DFT results

SiCl4 adsorbed on Mo/Si-terminated tetragonal MoSi2(110) | detailed balance with unit sticking on r2SCAN+rVV10//rev-vdW-DF2 (remark: the same calculation in rev-vdW-DF2 missed its lab check on binding energies) | log10 of the desorption rate constant in s⁻¹ (200 °C) -0.9 | log10 of the desorption rate constant in s⁻¹ (300 °C) 1.9 | log10 of the desorption rate constant in s⁻¹ (400 °C) 3.9